Calculated properties

rev-vdW-DF2//r2SCAN+rVV10 predicts that InMe3 adsorbed on α-cristobalite SiO2(101) with 2.4 OSiMe3 and 2.4 OH per nm² (0.61 intact molecules per nm²) (remark: not checked against measurements; distant slab atoms move, so it may depend on the cell's size; one of several forms of this termination) has an adsorbate binding energy E_b (more negative = stronger binding) of -0.47 eV. transition-state theory on r2SCAN+rVV10 gives the etch step (*Ge)(*GeCl)(*Si)SiCl + Cl2(g) → (*Ge)(*Si)SiCl2 + *GeCl2 (Cl2 breaking the Si-Ge dimer bond) on Si0.5Ge0.5(100)-(2×1), with one Cl on each dimer atom (surface area of 1.22 nm² per cell) (remark: this method missed its lab check on barriers; a lower path may exist; one random arrangement of the alloy) a log10 of the reaction rate per free site (s⁻¹) from the gas at 1 Torr and 25 °C of -14.9, a log10 of the reaction rate per free site (s⁻¹) from the gas at 1 Torr and 250 °C of -7.7, a log10 of the reaction rate per free site (s⁻¹) from the gas at 1 Torr and 600 °C of -3.6, a log10 of the rate coefficient in s⁻¹ for crossing the activation barrier from the adsorbed state, 25 °C of -8.2 and a log10 of the rate coefficient in s⁻¹ for crossing the activation barrier from the adsorbed state, 250 °C of 0.2. LAK with a full core hole on r2SCAN geometries predicts that an O atom (neighbours Ga at 1.80 Å (which has 4 O), Zn at 1.96 Å (4 O), In at 2.16 Å (5 O)) in amorphous InGaZnO4 cooled from the melt at 3 K/ps (quenched structure 1, no defects, broadening of 1 eV, energy axis shifted so the ZnO peak matches experiment) (remark: such values missed their lab check; a learned potential made the glass) has a photon energy at which the O K-edge absorption cross section first reaches 0.25 Mb of 531.68 eV, a centroid energy of the O K-edge absorption spectrum between 528 and 548 eV of 538.61 eV, an energy of the 1st of 6 peaks in the oxygen K-edge X-ray absorption spectrum of 533.2 eV, a position of the 2nd of 6 oxygen K-edge absorption peaks of 534.9 eV, an O K-edge photoabsorption peak location (no. 3 of 6) of 537.2 eV and a photon energy of the 4th of 6 absorption maxima at the oxygen K edge of 543.5 eV. DFT-LDA gives wurtzite ZnO with Na on 4.17% of the cation sites and compensating vacancies on 2.08% of the O sites (no applied stress, one SQS realization with cell contents Zn46Na2O47) (remark: the same calculation in r2SCAN+rVV10 missed its lab check) an ion-clamped dielectric constant perpendicular to c of 5.03 and an extraordinary component of the high-frequency dielectric tensor, E ∥ c of 5.04. HSE06 on r2SCAN+rVV10 geometries predicts that the 7-cation-layer free-standing (001) slab of C2/m θ-Al2O3 (hkl relative to a 11.8 Å × 2.9 Å × 5.6 Å cell, unpassivated) (remark: this method missed its lab check; the k-mesh can miss a band edge) has a bulk-based ionization potential (IP) of the surface with higher E_vac of 11.02 eV and a bulk-referenced ionization potential on the side with the lower vacuum level of 9.21 eV. r2SCAN+rVV10 predicts that the sulfur vacancy (V_S) close to the interface of single-layer MoS2 with h-BN (z = 1.5 Å into the ML MoS2 from interface 2, site with 3 Mo nearest neighbours) (remark: one site in one model; includes a wider rearrangement of the stack; not converged with the cell's size; a broken-symmetry spin state; the same calculation in HSE06 missed its lab check) has a (0/-1) charge transition level above the VBM of monolayer MoS2 of 1.36 eV. HSE06 on r2SCAN+rVV10 geometries predicts that a SrTiO3-based perovskite alloy with 1 La on the Sr sublattice and 1 Sc on the Ti sublattice per 8 formula units (single quasirandom configuration, fully relaxed at zero pressure) (remark: not checked against measurements) has a formation energy relative to 0.875 perovskite SrTiO3 + 0.125 perovskite LaScO3 of 25.5 meV per formula unit. optB88-vdW//rev-vdW-DF2 predicts that the dissociation step *Al(C2H5)F → *AlF + *C2H5 on the (110) facet of IrAl terminated by both Al and Ir (remark: the same calculation in rev-vdW-DF2 missed its lab check) has a forward barrier E_a,fwd, referenced to the adsorbed reactant of 0.86 eV. DFT (PBEsol) predicts that randomly placed Si atoms on Sc sites in ScSi in Cmcm (6.2 per 100 lattice sites, or 12% of the Sc sites) (remark: many defects may have changed form on relaxing) has a root-mean-square displacement of atoms from their ideal lattice positions of 0.24 Å and a largest principal strain against the perfect crystal at equal volume (in any cell, uncertain by up to 2 points) of 1.5 %. LDA on r2SCAN+rVV10 geometries predicts that the (11-20) 180° domain wall in wurtzite Al0.750Mg0.125Ti0.125N (armchair inversion domain boundary, single random configuration of 240 sites) (remark: not checked against measurements) has a wall energy of 259 mJ/m² and an average activation energy per unit wall area for moving a flat domain wall by one step of 207 mJ/m². ωB97M-V/SMD//B3LYP-D4 predicts that the aqueous cleavage of the Si-N bond of Si(NHSiH3)2(NH2)-NHSiH3 (a cluster model of silicon nitride) by F⁻ (3 further explicit waters, etchant at 1 mol/L, associative path) (remark: this method missed its lab check) has a product complex (PC) electronic energy relative to infinitely separated reactants of -78.3 kJ mol⁻¹. r2SCAN+rVV10//rev-vdW-DF2 predicts that the dissociation step *CH2NH2 → *CH2 + *NH2 on the (111) facet of Al3Sc terminated by both Al and Sc (remark: not checked against measurements) has a ΔE_rxn (species adsorbed separately) of -1.22 eV. r2SCAN+rVV10 gives the reaction HfCpCl3 → Hf(C5H5)Cl2* + Cl* (HfCpCl3 = trichloro(cyclopentadienyl)hafnium) at a full inhibitor layer of (dimethylamino)trimethylsilane (bound by SiMe3(NMe2) → SiC5H14N* + ½ H2; 1.9 per nm²), less one molecule per cell, on bare ruthenium(0001) (A = 1.57 nm² per cell) (remark: not checked against measurements; an unconfirmed saddle) a ΔE‡ relative to the separated reactants of -2.69 eV, an activation barrier relative to the adsorbed state of 0.15 eV and an inhibitor-induced shift in transition-state energy (inhibited minus uninhibited surface, each at its best site) of 0.19 eV. DFT (PBEsol) gives the open step along [1-100] on the (0001) surface of Ti in P63/mmc (unreconstructed, one layer high, from the vicinal (11-24) surface with terraces 2.9 Å wide, mean of two alternating steps, mean over the Ti atoms with 6 neighbours within 3.41 Å) a displacement Δz from the ideal bulk site along the outward normal of the vicinal surface of -0.07 Å, an average relative bond-length change Δd/d_bulk of -1.5 % and a centroid of the occupied d-projected DOS with respect to E_F of -0.82 eV. HSE06 on r2SCAN geometries gives the recoil ejection of F from the surface of rearranged form of fluorinated β-Ga2O3(010), with terminal F and bridging F (outward normal impulse on an outermost fluorine atom bound to 1 surface gallium atom, 1.37 nm² simulation cell at 0 K) (remark: not checked against measurements) an E_removal (neutral F to infinite separation, unrelaxed) of 5.06 eV. HSE06 on r2SCAN geometries predicts that an O atom (bonded to 1 In and 2 Ga; 3.68 Å from the defect) at an O vacancy (charge 0; the missing O was bonded to 2 In and 2 Ga; nearest metals In at 2.0 Å, In at 2.0 Å, Ga at 2.1 Å, Ga at 2.5 Å and Ga at 3.1 Å) in amorphous InGaO_x (In/Ga = 1/5) (remark: such values missed their lab check; a learned potential made the glass) has a ¹⁷O C_Q of 5.68 MHz. r2SCAN meta-GGA gives the Mo adatom on bcc Mo(321) (ideal cut) (remark: not checked against measurements) an effective attempt frequency ν* (Vineyard) for migration along [-111] of 8.2 THz and a size of the imaginary frequency along the reaction coordinate at the transition state, migration along [-111] of 2.7 THz. DD-r2SCAN gives Mg on Zr's site in monoclinic ZrO2 in P21/c (in its lowest form at each charge) (remark: not checked against measurements) a lowest principal value of the force dipole tensor at defect charge q = 0 (positive when it dilates the crystal) of -6.9 eV, an intermediate principal elastic dipole component, charge 0 (sign convention: positive = expansive) of -1.0 eV and a P_1 in the 0 charge state (elastic dipole principal values ordered P_1 ≥ P_2 ≥ P_3, positive for dilatation of the crystal) of 5.2 eV. r2SCAN-D4//ωB97X-D3(BJ) gives the gas-phase dissociative electron attachment e⁻ + Pt(cod) → Pt⁻ + cod (cod: 1,5-cyclooctadiene) (remark: not checked against measurements) an E_th (thermochemical, 0 K) of 0.73 eV. transition-state theory on HSE06-D3(BJ)//r2SCAN+rVV10 predicts that the reaction SiH3CH3(g) → SiH3* + CH3* (dissociative adsorption) at two top atoms that surface each other across a trough (bare Si and bare Si) on H-covered Si(110) surface, apart from the reacting sites (A = 1.25 nm² per surface cell) (remark: r2SCAN+rVV10 missed its lab check on barriers) has a lg(k/s⁻¹), adsorbed state → TS, at 800 °C of 8.1 and a lg(k/s⁻¹), adsorbed state → TS, at 1000 °C of 8.5. a collision-limit estimate on PBE0-D3(BJ) predicts that the gas-phase reaction AlMe2(OPh) → AlMe2 + OPh (remark: not checked against measurements) has an upper-bound log10 k(p→∞) at 200 °C, with k in s⁻¹ of -25.9, an upper-bound log10 k(p→∞) at 300 °C, with k in s⁻¹ of -18.0 and an upper-bound log10 k(p→∞) at 400 °C, with k in s⁻¹ of -12.5. rev-vdW-DF2 gives an ordered monolayer of the thiol C11H24S (R-SH → RS* + ½ H2, R = undecyl) on (111) face of bare gold (surface density 4.58 molecules per nm², 1 in each cell) (remark: not checked against measurements; without the herringbone reconstruction) a bare-substrate work function of 5.44 eV. HSE06 hybrid DFT gives Re on B's site in h-BN in P63/mmc a maximum stable charge state, q_max of 2 e. PBEsol ΔSCF on r2SCAN+rVV10 geometries gives a Hf atom (in Cl2H2HfN; bonded to N and 2 Cl, and to 4 N of the surface) of the adsorbed product of the step N-HfCl3* + NH3 → N-HfCl2(NH2)* + HCl (earlier: HfCl4 binds at N-H and loses Cl as HCl) on β-Si3N4 (0001) facet functionalized with NH2 at 6.0/nm² and NH at 6.0/nm² (θ = 0.67 nm⁻²) (remark: its lab check passed, but had no case like this; its calibration, in a metal, may not carry over; the product may have lower forms; less sure for a transition metal in a compound) an E_B(Hf 4f7/2) (adsorbate-free surface E_vac = 0, calibrated to one experimental line) of 19.53 eV. LAK ΔSCF on r2SCAN geometries gives an In atom (with a share of the trapped electrons; neighbours O at 2.13, 2.25, 2.26 and 2.40 Å; nearest metal In at 2.89 Å; 1.94 Å from the defect) at an O vacancy holding one H (charge -1; as H on metal; the missing O was bonded to 3 In; nearest metals In at 1.9 Å, In at 2.0 Å, In at 2.4 Å, In at 2.7 Å and Zn at 4.0 Å) in amorphous InZnO_x (In/Zn = 5/1) (remark: not checked against measurements; a learned potential made the glass; the structure isn't a minimum in HSE06; it may ionize in a larger cell; metals trap two of the electrons, and in HSE06 such forms are almost never as stable as charge +1; without the cell's charged background, about 0.2 eV higher per unit of positive charge) an In 3d core-level binding energy shift relative to the In average in the defect-free film of -0.41 eV. r2SCAN on rescaled PBEsol geometries gives a free-standing 1.2 nm thick (111) film of Co in Fm-3m (6 atomic layers, 300 K, current along [10-1]) (remark: not checked against measurements) a width-normalised ballistic conductance for a chemical potential shift of -0.2 eV of 18.5 G₀/nm, a width-normalised ballistic conductance for a chemical potential shift of -0.1 eV of 19.0 G₀/nm, a width-normalised ballistic conductance for a chemical potential shift of +0.1 eV of 18.6 G₀/nm and a width-normalised ballistic conductance for a chemical potential shift of +0.2 eV of 18.3 G₀/nm. CCSD(T)//ωB97X-D3(BJ) predicts that the ReO + O channel of gas-phase ReO2 dissociation (remark: not checked against measurements; a ground state's spin is unsure; lacks the spin-orbit correction) has a BDE at 0 K of 6.80 eV. HSE06 hybrid DFT gives Ti-doped tetragonal HfO2 (P42/nmc) with 12.5% of the cation sites substituted (no applied stress, one SQS realization with cell contents Hf28Ti4O64) (remark: not checked against measurements; the tetragonal cell is distorted, and is tetragonal only on average) a calculated energy band gap (counting any defect levels) of 4.96 eV. DD-PBE0 + transition-state theory with r2SCAN prefactors predicts that an O vacancy holding one H in amorphous In-Ga oxide (In:Ga = 1:1) (mean over sites) (remark: a learned potential made the glass; not checked against measurements; in r2SCAN it would probably ionise first at some sites) has an order of magnitude (log10) of the per-second rate of the lowest-barrier hop from H on metal to hydroxyl at 100 °C, charge +1 of -2.0, an order of magnitude (log10) of the per-second rate of the lowest-barrier hop from H on metal to hydroxyl at 250 °C, charge +1 of 2.3 and an order of magnitude (log10) of the per-second rate of the lowest-barrier hop from H on metal to hydroxyl at 400 °C, charge +1 of 4.7. PBEsol on HSE06 geometries predicts that O-site C (C_O) in hexagonal La2O3 in P-3m1 (charge -1, spin 1/2, on the O site with 6 La at a mean 2.73 Å, about D3d symmetry, nucleus: C with 6 La at 2.73 to 2.74 Å, part of the defect and with the most spin) has a carbon-13 contact hyperfine coupling of 27.1 MHz, a dipolar ¹³C hyperfine coupling constant T (A∥ = a_iso + 2T) of 52.2 MHz and a ∫(ρ↑ − ρ↓) dV over the atom's Voronoi cell of 0.762 electrons. binary-encounter-Bethe (BEB) theory on Hartree-Fock orbitals with an ωB97M-V threshold gives gaseous butyrolactone (name: γ-butyrolactone) (remark: not checked against measurements) a k_iz (Maxwellian, T_e = 2 eV) of 1.1e-16 m³/s, a k_iz (Maxwellian, T_e = 3 eV) of 1.1e-15 m³/s, a k_iz (Maxwellian, T_e = 5 eV) of 9.2e-15 m³/s and a k_iz (Maxwellian, T_e = 10 eV) of 5.9e-14 m³/s. r2SCAN+rVV10 gives a shorted HfO2-based FeCAP (Pca21 phase, (111) orientation) with Al(111) electrodes (thickness 6 cation planes, fcc-Al strained in plane to the ferroelectric, atomically sharp interfaces, monodomain, polarization with respect to the cubic fluorite phase) (remark: not checked against measurements) a minimum in-plane principal strain applied to the electrode to match the film (positive for tension) of -4.7 % and a higher principal epitaxial strain of the electrode on the film (tensile positive) of -2.1 %.